First-principles data

| crystal | space group | case | functional | surface energy [J/m²] |
|---|---|---|---|---|
| Ca6MnO8 | Fm-3m | (311) surface | DFT (r2SCAN) | 1.42 |